First-principles data

1. Ga₄BAs₅ [I4̄], point defect Bi_As (next to 4 Ga), sublattice concentration 1/15: rVV10 (remark: doubtful: it includes the strain energy of another functional's geometry) substitutional energy 1.32 eV
2. In2GaAl3As6 [P1], Ge substituting for Ga, 1 in 4: DFT-LDA (remark: doubtful: it includes the strain energy of another functional's geometry) substitutional energy 1.20 eV
3. TiSi₂C₃ [P3m1], point defect Zr_Ti, sublattice concentration 1/9: MACE-MPA-0 (machine-learned potential) substitutional energy 0.58 eV
4. HfZr5TiN7 [Cm], B substituting for N (site 6 of 7), 1 in 21: GGA-PBEsol substitutional energy 2.56 eV
5. Nb4SiC2P [P-6m2], Sn substituting for Si, 1 in 4: GGA-PBEsol substitutional energy 0.87 eV
6. stishovite (silicon dioxide) [P4₂/mnm], point defect Pb_Si, sublattice concentration 1/16: vdW-DF2 substitutional energy 8.34 eV
7. NaCl-type indium(II) telluride, point defect Lu_In, sublattice concentration 1/16: PBEsol+D3(BJ) (remark: doubtful: it includes the strain energy of another functional's geometry) substitutional energy -1.74 eV
8. YNi₃Zn₂ [Cmmm], point defect Hf_Y, sublattice concentration 1/6: TM (remark: doubtful: it includes the strain energy of another functional's geometry) substitutional energy 0.43 eV
9. Ir₂PtNiAl₄ [P4mm], point defect Co_Ir (8-fold site), sublattice concentration 1/8: HSE substitutional energy 1.48 eV
10. wurtzite-stannite copper zinc silicon selenide, point defect C_Si, sublattice concentration 1/4: DFT-LDA (remark: doubtful: it includes the strain energy of another functional's geometry) substitutional energy 3.97 eV
11. Sn₄SSe₇, point defect Bi_Se (site 7 of 7) in a sheet, sublattice concentration 1/21: optB86b-vdW (remark: doubtful: it includes the strain energy of another functional's geometry) substitutional energy 1.53 eV
12. Zr₂AgIn [I4/mmm], point defect Pb_In, sublattice concentration 1/8: PET-OMat-S (machine-learned potential) substitutional energy 0.22 eV